Computed values

HF2⁻-mediated Si–N bond breaking in the Si(NH2)2F-NHSiH3 cluster model of silicon nitride in water, 2 further explicit waters, etchant at 1 mol/L, associative path; r2SCAN-D4/SMD//B3LYP-D4 (remark: this method missed its lab check); Gibbs energy ΔG at 25 °C of the third intermediate (an adduct) referenced to infinitely separated reactants: -25.0 kJ mol⁻¹; Gibbs free energy change from the separated reactants to the fourth intermediate (an adduct) at 25 °C: 1.6 kJ mol⁻¹; ΔG (separated reactants → TS5, H transfer, T = 25 °C): 6.2 kJ mol⁻¹; relative free energy ΔG of the adduct IM5 at 25 °C (separated reactants taken as zero): 10.4 kJ mol⁻¹; Gibbs energy of the sixth activated complex (Si-N cleavage) minus the summed Gibbs energies of the isolated reactants at 25 °C: 12.0 kJ mol⁻¹; G_rel of the product complex (25 °C, reference: infinitely separated reactants): -55.0 kJ mol⁻¹